According to DFT (r2SCAN), V2MnNaS6 (space group No. 12) has a magnetization M of 0.00 μ_B/atom. According to DFT (r2SCAN), BeFe2V (space group No. 225) has a magnetization M of 0.24 μ_B/atom. At the r2SCAN+D4 level, Ag2Hg3I8 (space group P-42m) shows a magnetization M of 0.00 μ_B/atom. According to r2SCAN+rVV10, Ca3CCl2 (space group No. 71) has a magnetization M of 0.00 μ_B/atom.